Simulation summary

compound & case & functional & remark & avg. bond length (stretching bonds) [angstrom] \\
\hline
a-SiO2 (4.1 OH/nm²) & band of the C-C stretch of CH bonded to two C and Ru (the higher in wavenumber of 2 such; 2 modes per cell) at the reacting site before the step O-H* + O-Ru(C5H5)* → (O)2Ru* + CpH (earlier: RuCp2 binds at O-H and loses Cp as CpH), cell area 1.5 nm² & PBEsol & one small patch, and a learned potential made the glass & 1.439 \\